According to DFT-PBEsol, the (100) surface of IrCo6 [C2/m] (8.2 Å film) has a specific surface energy of 2.55 J/m^2.
At the DFT (r2SCAN) level, Mg5S4Se (11-20) [R3m, #160] (d_slab = 6.0 Å) (remark: doubtful: it includes the strain energy of another functional's geometry) shows a specific surface energy of 0.66 J/m^2.
According to DFT-PBEsol, VTaC (11-20) [P3m1, #156] (d_slab = 7.6 Å) (remark: doubtful: it includes the strain energy of another functional's geometry) has a specific surface energy of 3.68 J/m^2.
At the DFT-PBEsol level, Th2SiGe (010) [Pmc21, #26] (d_slab = 11.7 Å) shows a specific surface energy of 1.57 J/m^2.
At the PET-MAD-S 1.6+D3(BJ) (machine-learned potential) level, AlGa2P3 (100) [I-4m2, #119] (d_slab = 5.8 Å) shows a specific surface energy of 1.13 J/m^2.
According to SevenNet-0 (machine-learned potential), Sn5S2Se3 (11-20) [R-3m, #166] (d_slab = 4.2 Å) has a specific surface energy of 0.10 J/m^2.
At the DFT (r2SCAN) level, Ni2CoSi6 (100) [I4/mmm, #139] (d_slab = 3.8 Å) (remark: doubtful: it includes the strain energy of another functional's geometry) shows a specific surface energy of 1.61 J/m^2.
At the SCAN level, GaLu2Mg (110) [Fm-3m, #225] (d_slab = 7.5 Å) (remark: doubtful: it includes the strain energy of another functional's geometry) shows a specific surface energy of 1.08 J/m^2.